Computed values

Within HSE06 hybrid DFT, a pair made of a Sn substitutional on Ge and a Si vacancy in zincblende SiGe (an ordered alloy, charge 0, spin 1, about C3v symmetry, nucleus: Ge with 4 Si at 2.39 to 2.41 Å, 4.01 Å from the atom with the most spin, mean of 6 alike) (remark: the ground state is unsure; probably depends on the cell's size; the isotropic part lacks core polarization) is found to have a ⁷³Ge A-tensor principal component with the smallest absolute value of -1.43 MHz, an intermediate-magnitude principal value of the ⁷³Ge hyperfine tensor of -1.48 MHz and a germanium-73 hyperfine interaction along the principal axis of strongest coupling of -4.28 MHz.